DFT results

1. Co2Al2PbSi in Imma: r2SCAN net magnetization 0.19 μB/atom
2. In2SSe2 in Cm: LDA computed band-gap energy 0.56 eV